Within r²SCAN, BiScTe$_3$ (space group R3m, no. 160) is found to have an optical dielectric constant calculated with r2SCAN of 13.80. Within r²SCAN+U+rVV10, TmBiTe$_3$ (space group R$\bar{3}$m, no. 166) is found to have a rigidity modulus of 17 GPa and a Young's modulus of 42 GPa.